fluorinated monoclinic HfO2(001), with 7.6 bridging F per nm², surface Hf atom (bonded to 4 O and 2 F, and to P of the adsorbate; 1.0 Å below the adsorbate-free surface's top heavy atom) beside intact adsorbed PH3, coverage 0.95 per nm² by r²SCAN on r²SCAN+rVV10 geometries (remark: one of several forms of this termination; the surface is metastable, as it has a lower form) -> Bader charge of Hf (ground state) 2.61 e, Bader charge of Hf (with the core hole, counting its charge) 2.74 e